First-principles data

With r2SCAN+rVV10, we obtain for La<sub>2</sub>AlTe (Cmcm) an EFG V<sub>zz</sub> (Al) of -1.26 ×10²¹ V/m², an asymmetry parameter η of the Al EFG tensor of 0.72, a magnitude of the Al quadrupole coupling constant of 4.48 MHz, a highest ν<sub>NQR</sub>(Al) of 1.24 MHz, an EFG V<sub>zz</sub> (Te) of -2.94 ×10²¹ V/m² and an asymmetry parameter η of the Te EFG tensor of 0.57. With r2SCAN meta-GGA, we obtain for Sr<sub>8</sub>TlIn<sub>2</sub> (C2/m) an EFG V<sub>zz</sub> (Tl) of 11.3 ×10²¹ V/m², an asymmetry parameter η of the Tl EFG tensor of 0.17, an EFG V<sub>zz</sub> (In) of -7.39 ×10²¹ V/m², an asymmetry parameter η of the In EFG tensor of 0.67, a magnitude of the In quadrupole coupling constant of 138 MHz and a highest ν<sub>NQR</sub>(In) of 22.1 MHz. Calculations on YTaPt<sub>6</sub> (P4/mmm) with r2SCAN meta-GGA yield an EFG V<sub>zz</sub> (Y) of 1.48 ×10²¹ V/m², an asymmetry parameter η of the Y EFG tensor of 0.00, an EFG V<sub>zz</sub> (Ta) of -3.87 ×10²¹ V/m², an asymmetry parameter η of the Ta EFG tensor of 0.00, a magnitude of the Ta quadrupole coupling constant of 297 MHz and a highest ν<sub>NQR</sub>(Ta) of 63.6 MHz. Calculations on C<sub>20</sub>H<sub>16</sub>N<sub>14</sub>Ni (P-1) with r2SCAN+rVV10 yield an EFG V<sub>zz</sub> (Ni) of -1.28 ×10²¹ V/m², an asymmetry parameter η of the Ni EFG tensor of 0.69, a magnitude of the Ni quadrupole coupling constant of 5.01 MHz and a highest ν<sub>NQR</sub>(Ni) of 2.70 MHz.